Computed values

r2SCAN+rVV10 gives the band of the rock of CH3 bonded to C (mixed with the C-C stretch of CH3 bonded to C; one mode per cell) at the reacting site before the step (O)2Hf(NEtMe)2* + H2O → (O)2Hf(NEtMe)(OH)* + HNEtMe (earlier: Hf(NEtMe)4 binds at O-H and loses NEtMe as HNEtMe, then the grafted group loses NEtMe as HNEtMe to another O-H) on amorphous SiO2 with 4.1 OH per nm² (1.5 nm² cell) (remark: one small patch, and a learned potential made the glass) a portion of the band attributable to the stated motion of 28 %.
r2SCAN+rVV10 gives the band of the antisymmetric deformation of CH3 bonded to N (mixed with the umbrella of CH3 bonded to N; the higher in wavenumber of 2 such; 2 modes per cell) at the reacting site before the step NMe2* → NMe* + CH3* (earlier: NMe2 is adsorbed alone) on pristine Ru(0001) (1.0 nm² per periodic cell) a portion of the band attributable to the stated motion of 69 %.
r2SCAN+rVV10 gives the band of the skeletal bend at Si bonded to two C, N and O (mixed with the antisymmetric Hf-O stretch of O bonded to two Hf and Si; the higher in wavenumber of 2 such; one mode per cell) at the reacting site after the step SiMe2(NMe2)2 → SiMe2(NMe2)* + NMe2* on bare m-HfO₂(-111) (1.3 nm² per periodic cell) (remark: the product may have lower forms; less sure, as it couples to atoms that were held) a portion of the band attributable to the stated motion of 43 %.
r2SCAN+rVV10 predicts that the band of the bend of CH bonded to two C and Ru (the 6th highest in wavenumber of 7 such; 2 modes per cell) at the reacting site after the step Ru(chd)(CO)3 → Ru(chd)(CO)2* + CO (chd = 1,3-cyclohexadiene) on (0001)-oriented β-Si₃N₄ with 6.0 NH₂ and 6.0 NH surface species per nm² (1.5 nm² per periodic cell) (remark: the product may have lower forms) has a portion of the band attributable to the stated motion of 57 %.